First-principles data

[r2SCAN meta-GGA] Cu2TaHfGe4 [P4mm, #99] (remark: metallic, and in good metals electrons carry most of the heat): ratio of bulk to shear moduli (K/G) = 1.66, P-wave velocity V_P = 5.04 km/s, transverse wave speed c_T = 2.91 km/s, average sound velocity = 3.23 km/s, T_Debye = 386 K, lower limit of lattice thermal conductivity = 0.97 W/m·K
[r²SCAN+rVV10] CuC8H16S4Br [I4]: m* of holes parallel to the (001) plane = 16 m0
[r²SCAN+rVV10] Ba(O2)F3 [P-1]: ratio of bulk to shear moduli (K/G) = 2.12, P-wave velocity V_P = 2.81 km/s, transverse wave speed c_T = 1.51 km/s, average sound velocity = 1.69 km/s, T_Debye = 197 K, lower limit of lattice thermal conductivity = 0.50 W/m·K
[r2SCAN meta-GGA] LaGdZn2As2O2 [P4mm]: electron band mass = 0.27 m0